SiO$_2$(101) (α-cristobalite, 4.9 single silanols/nm²), band of the N-N stretch of NH2 bonded to Hf and N (mixed with the wag of NH2 bonded to Hf and N; one mode per cell) at the reacting site after the step O-HfCl3* + N2H4 → O-HfCl2(NHNH2)* + HCl (earlier: HfCl4 binds at O-H and loses Cl as HCl), in-plane cell area of 1.6 nm² | r2SCAN+rVV10 (remark: such values missed their lab check in r2SCAN+rVV10; the product may have lower forms) | harmonic frequency: 903 cm-1 | harmonic frequency of the deuterated isotopologue (D replacing H): 736 cm-1
Mo(NH)Cl$_3$* → Mo(NH)Cl$_2$* + Cl* on the Mo/N-terminated β-Mo$_2$N(001) surface | harmonic transition-state theory on RPBE//rev-vdW-DF2 (remark: the program warned about an electronic state) | log10(k$_f$/s⁻¹) at 200 °C: 8.2 | log10(k$_f$/s⁻¹) at 300 °C: 9.1 | log10(k$_f$/s⁻¹) at 400 °C: 9.7 | log10 of the reverse rate constant in s⁻¹ at 300 °C, per site at unit coverages: 9.7